Task: estimate the r2SCAN+D3(BJ) result for a Hf-for-Ca substitution in cubic CaO3Si perovskite (site fraction 1/8).
Answer: total magnetization of the cell 1.926 μ_B and maximum site-projected spin moment 1.063 μ_B

Task: estimate the PBEsol+SOC result for a neutral vacancy on the Al sublattice (site 2 of 3) in Al3B2N5 in R3m, rhombohedral (periodic cell with 40 atoms).
Answer: total magnetization of the cell 0.992 μ_B, maximum site-projected spin moment 0.227 μ_B and max. abs. orbital moment on a single atom 0.001 μ_B